{"compound": "monoclinic HfO₂", "space_group": "P2₁/c, no. 14", "system": "Ti-Mg pair (Ti_Hf–Mg_Hf), charge -1, spin 1/2, about C1 symmetry, nucleus: Hf with 7 O at 2.03 to 2.23 Å, 2.17 Å from the atom with the most spin", "method": "PBEsol on HSE06 geometries", "remark": "this charge is never the stable one; the isotropic part lacks core polarization", "isotropic hyperfine coupling constant of ¹⁷⁷Hf [MHz]": -14.8, "¹⁷⁷Hf anisotropic hyperfine parameter b (A∥ = a + 2b) [MHz]": -0.50}
{"compound": "HfO₄Zr", "space_group": "Pc, no. 7", "system": "Si-Al pair (Si_Hf–Al_Zr), polar orthorhombic phase, Hf and Zr in alternate (001) planes, charge 0, spin 1/2, about C1 symmetry, nucleus: Hf with 7 O at 2.09 to 2.25 Å, 3.66 Å from the atom with the most spin", "method": "DD-PBE0 on HSE06 geometries", "remark": "a lower, rearranged state exists; the isotropic part lacks core polarization", "isotropic hyperfine coupling constant of ¹⁷⁷Hf [MHz]": -7.38, "¹⁷⁷Hf anisotropic hyperfine parameter b (A∥ = a + 2b) [MHz]": 0.23}